[TPSS] K2Mg2PSb in P4mm: conduction-band effective mass = 0.22 mₑ